* ordered Ta₀.₅Nb₀.₅C (space group P4/mmm): r²SCAN DOS within ~0.2 eV of E_F 0.323 states/eV per atom, average Fermi velocity 8.969 10⁵ m/s, VRH shear modulus G 204.9 GPa, E_Hill 508.2 GPa, elastic constant C11 582.0 GPa, elastic constant C12 228.2 GPa